{"formula": "bare a-Al2O3 slab", "case": "reaction Al* + TiF4(g) → [1 Ti in Al's place, with 1 F adsorbed]* + AlF3(g) at a top Al atom (originally bonded to 3 O), periodic surface cell, 1.11 nm² in area", "xc": "r2SCAN+rVV10", "remark": "not checked against measurements; one patch of a glass that a learned potential made", "conversion reaction energy [eV]": -0.67}
{"formula": "bare anatase TiO2(101)", "case": "reaction Ti* + 2 Al(CH3)3(g) → [2 Al in Ti's place, with 2 CH3 adsorbed]* + Ti(CH3)4(g) at a top Ti atom (originally bonded to 5 O), periodic surface cell, 1.55 nm² in area", "xc": "HSE06-D3(BJ)//r2SCAN+rVV10", "remark": "not checked against measurements; a state may be metastable", "conversion reaction energy [eV]": -1.46}
{"formula": "bare bixbyite In2O3(111) surface", "case": "reaction In* + TaCl5(g) → [1 Ta in In's place, with 2 Cl adsorbed]* + InCl3(g) at a top In atom (originally bonded to 5 O), periodic surface cell, 1.78 nm² in area", "xc": "RPBE//r2SCAN+rVV10", "remark": "not checked against measurements", "conversion reaction energy [eV]": -3.33}
{"formula": "bare MgO(100)", "case": "reaction Mg* + GeCl4(g) → [1 Ge in Mg's place, with 2 Cl adsorbed]* + MgCl2(g) at a top Mg atom (originally bonded to 5 O), 1.41 nm² cell", "xc": "r2SCAN+rVV10", "remark": "not checked against measurements", "conversion reaction energy [eV]": 0.49}
{"formula": "bare wurtzite ZnO(10-10)", "case": "reaction Zn* + SiF4(g) → [1 Si in Zn's place, with 2 F adsorbed]* + ZnF2(g) at a top Zn atom (originally bonded to 3 O), 1.34 nm² cell", "xc": "RPBE//r2SCAN+rVV10", "remark": "not checked against measurements", "conversion reaction energy [eV]": 0.40}
{"formula": "bare monoclinic HfO2(-111)", "case": "reaction Hf* + SiF4(g) → [1 Si in Hf's place]* + HfF4(g) at a top Hf atom (originally bonded to 6 O), 1.31 nm² cell", "xc": "ωB97M-V//r2SCAN+rVV10", "remark": "not checked against measurements", "conversion reaction energy [eV]": 2.63}
{"formula": "clean (010) facet of β-Ga2O3", "case": "reaction Ga* + B(CH3)3(g) → [1 B in Ga's place]* + Ga(CH3)3(g) at a top Ga atom (originally bonded to 3 O), periodic surface cell, 1.37 nm² in area", "xc": "rev-vdW-DF2//r2SCAN+rVV10", "remark": "not checked against measurements; the surface is metastable, as it has a lower form", "conversion reaction energy [eV]": -1.07}
{"formula": "clean (100) surface of CaO", "case": "reaction Ca* + Al(CH3)3(g) → [1 Al in Ca's place, with 1 CH3 adsorbed]* + Ca(CH3)2(g) at a top Ca atom (originally bonded to 5 O), periodic surface cell, 1.37 nm² in area", "xc": "HSE06-D3(BJ)//r2SCAN+rVV10", "remark": "not checked against measurements", "conversion reaction energy [eV]": 2.69}
{"formula": "bare bixbyite Y2O3(111) surface", "case": "reaction Y* + NbCl5(g) → [1 Nb in Y's place, with 2 Cl adsorbed]* + YCl3(g) at a top Y atom (originally bonded to 5 O), periodic surface cell, 1.94 nm² in area", "xc": "r2SCAN+rVV10", "remark": "not checked against measurements", "conversion reaction energy [eV]": -4.80}
{"formula": "bare (0001) surface of hexagonal La2O3", "case": "reaction La* + SiBr4(g) → [1 Si in La's place, with 1 Br adsorbed]* + LaBr3(g) at a top La atom (originally bonded to 6 O), periodic surface cell, 1.20 nm² in area", "xc": "rev-vdW-DF2//r2SCAN+rVV10", "remark": "not checked against measurements", "conversion reaction energy [eV]": -1.37}